HSE06 on r2SCAN geometries gives an extra In atom in amorphous La2O3 (Fermi level at mid-gap) (remark: not checked against measurements; a learned potential made the glass; this method may prefer other sites) a most stable charge state of 1 e. r2SCAN+rVV10 on r2SCAN geometries predicts that a single interstitial Ir atom in a-GeS2 (EF = E_CBM − Eg/2) (remark: not checked against measurements; a learned potential made the glass; no lower charge was tried; the guest binds to a flaw of the glass in some cells) has a most stable charge state of -1 e. HSE06 on r2SCAN geometries predicts that N replacing Si at the C-core Frank partial of vacancy type in SiC (space group P6_3mc, no. 186) (4H polytype, b = 1/4[0001], line direction ⟨11-20⟩, fault plane (0001), lowest-energy core found, one defect every 12.3 Å along the line) (remark: not checked against measurements) has a most stable charge state (at the core, Fermi level at mid-gap) of 1 e, a most stable charge state (in the bulk, Fermi level at mid-gap) of 1 e, a transition level above the bulk valence band (+1/0, at the core) of 1.62 eV, a transition level above the bulk valence band (+1/0, in the bulk) of 1.84 eV and a transition level above the bulk valence band (0/-1, in the bulk) of 2.13 eV. r2SCAN predicts that a single interstitial Ir atom in a-MgAl2O4 (EF = E_CBM − Eg/2) (remark: not checked against measurements; a learned potential made the glass) has a most stable charge state of 1 e.